{"formula": "MnNbH7", "sg": "C2/c", "xc": "r²SCAN", "current spin polarization along the optimal direction [%]": 0.0, "largest altermagnetic band splitting [eV]": 0.00, "average AM spin splitting [eV]": 0.000, "energy gain of the most stable altermagnetic configuration over the lowest non-altermagnetic one [meV per magnetic atom]": -1.4}
{"formula": "K3Co2F7", "sg": "I4/mmm", "xc": "r²SCAN+U", "current spin polarization along the optimal direction [%]": 0.0, "largest altermagnetic band splitting [eV]": 0.00, "average AM spin splitting [eV]": 0.000, "energy gain of the most stable altermagnetic configuration over the lowest non-altermagnetic one [meV per magnetic atom]": -33.7}
{"formula": "Au2Cu4O7", "sg": "C2", "xc": "r²SCAN", "current spin polarization along the optimal direction [%]": 0.0, "largest altermagnetic band splitting [eV]": 0.00, "average AM spin splitting [eV]": 0.000, "energy gain of the most stable altermagnetic configuration over the lowest non-altermagnetic one [meV per magnetic atom]": -3.6}
{"formula": "CrWO4", "sg": "I41md", "xc": "r²SCAN+U", "current spin polarization along the optimal direction [%]": 0.0, "largest altermagnetic band splitting [eV]": 0.00, "average AM spin splitting [eV]": 0.000, "energy gain of the most stable altermagnetic configuration over the lowest non-altermagnetic one [meV per magnetic atom]": -29.9}
{"formula": "Mn3Rb2Se4", "sg": "Ibam", "xc": "r²SCAN", "current spin polarization along the optimal direction [%]": 0.0, "largest altermagnetic band splitting [eV]": 0.00, "average AM spin splitting [eV]": 0.000, "energy gain of the most stable altermagnetic configuration over the lowest non-altermagnetic one [meV per magnetic atom]": -123.2}
{"formula": "NiVO5As", "sg": "C2/c", "xc": "r²SCAN+U", "current spin polarization along the optimal direction [%]": 0.0, "largest altermagnetic band splitting [eV]": 0.00, "average AM spin splitting [eV]": 0.000, "energy gain of the most stable altermagnetic configuration over the lowest non-altermagnetic one [meV per magnetic atom]": -10.9}
{"formula": "NiGd2BaO5", "sg": "Immm", "xc": "r²SCAN+U", "current spin polarization along the optimal direction [%]": 0.0, "largest altermagnetic band splitting [eV]": 0.00, "average AM spin splitting [eV]": 0.000}
{"formula": "V3Mg2Cu2KO12", "sg": "C2/c", "xc": "r²SCAN", "current spin polarization along the optimal direction [%]": 0.0, "largest altermagnetic band splitting [eV]": 0.00, "average AM spin splitting [eV]": 0.000}
{"formula": "cobalt ludwigite (Co3O5B)", "xc": "r²SCAN+U", "current spin polarization along the optimal direction [%]": 0.0, "largest altermagnetic band splitting [eV]": 0.00, "average AM spin splitting [eV]": 0.000, "energy gain of the most stable altermagnetic configuration over the lowest non-altermagnetic one [meV per magnetic atom]": -12.3}
{"formula": "IrK2F6", "sg": "P-3m1", "xc": "r²SCAN", "current spin polarization along the optimal direction [%]": 0.0, "largest altermagnetic band splitting [eV]": 0.00, "average AM spin splitting [eV]": 0.000}
{"formula": "RuNiLa2O6", "sg": "P21/c", "xc": "r²SCAN", "current spin polarization along the optimal direction [%]": 0.0, "largest altermagnetic band splitting [eV]": 0.00, "average AM spin splitting [eV]": 0.000, "energy gain of the most stable altermagnetic configuration over the lowest non-altermagnetic one [meV per magnetic atom]": -7.8}
{"formula": "cryolite-type TiNa3F6", "xc": "r²SCAN+U", "current spin polarization along the optimal direction [%]": 0.0, "largest altermagnetic band splitting [eV]": 0.00, "average AM spin splitting [eV]": 0.000, "energy gain of the most stable altermagnetic configuration over the lowest non-altermagnetic one [meV per magnetic atom]": 0.0}
{"formula": "MnCsF4", "sg": "P4/n", "xc": "r²SCAN+rVV10", "current spin polarization along the optimal direction [%]": 0.0, "largest altermagnetic band splitting [eV]": 0.00, "average AM spin splitting [eV]": 0.000, "energy gain of the most stable altermagnetic configuration over the lowest non-altermagnetic one [meV per magnetic atom]": -27.7}
{"formula": "NaMn2CuAs2", "sg": "Pmmn", "xc": "r²SCAN", "current spin polarization along the optimal direction [%]": 0.0, "largest altermagnetic band splitting [eV]": 0.00, "average AM spin splitting [eV]": 0.000}
{"formula": "Ru2Sr3O7F2", "sg": "P2/c", "xc": "r²SCAN", "current spin polarization along the optimal direction [%]": 0.0, "largest altermagnetic band splitting [eV]": 0.00, "average AM spin splitting [eV]": 0.000, "energy gain of the most stable altermagnetic configuration over the lowest non-altermagnetic one [meV per magnetic atom]": -1.2}
{"formula": "TiCl3", "sg": "C2/c", "xc": "r²SCAN+U+rVV10", "current spin polarization along the optimal direction [%]": 0.0, "largest altermagnetic band splitting [eV]": 0.00, "average AM spin splitting [eV]": 0.000, "energy gain of the most stable altermagnetic configuration over the lowest non-altermagnetic one [meV per magnetic atom]": -15.6}